DFT results

r2SCAN + spin-orbit coupling predicts that SrNi₂Ir (R3̄m, no. 166) has an orbital moments (spins along c, Ni) of 0.013 μB, an orbital moments (spins along c, Ir) of 0.032 μB and an orbital moments (spins along a, Ir) of 0.187 μB.
r2SCAN + spin-orbit coupling predicts that CsVMo₂O₈ (P3̄m1, no. 164) has an orbital moments (spins along [0.50 1 0.22], V) of -0.051 μB and an orbital moments (spins along [−0.30 −0.59 1], V) of -0.049 μB.
r2SCAN meta-GGA gives Zr₄PtSi (P4/mcc, no. 124) a states at the Fermi level of 0.64 per eV per atom.
HSE06 hybrid DFT predicts that Si vacancy in diamond cubic Si (Fd-3m) (remark: In silicon the first supercell misses the pairing of the vacancy's bonds. The larger one starts from its structures, and may miss that too, so +1 can come out stable, which it isn't) has a transition level above valence band (0/-1) of 0.79 eV and a transition level below conduction band (0/-1) of 0.36 eV.
r2SCAN meta-GGA gives Mg₂Co₂Ge (P4/mbm, no. 127) a universal anisotropy index of 0.49.
HSE06 hybrid DFT gives a pair made of Al-site Hf and O-site N (HfAl–NO) in rhombohedral LaAlO₃ (remark: Hf_Al–N_O(+4) has rearranged away from the named sites; Hf_Al–N_O(+4) may not be converged) a transition level above valence band (+4/+2) of 1.04 eV and a transition level below conduction band (+4/+2) of 4.42 eV.
r2SCAN+rVV10 shifted to the HSE06 gap predicts that KRhHCl6 (P1) has a refractive index at 589 nm of 1.37.
r2SCAN + spin-orbit coupling gives Cr₂Rh₃ (I4/mmm, no. 139) a magnetic anisotropy constant of 1.75 MJ/m³ and a magnetic anisotropy energy of 0.37 meV per magnetic atom.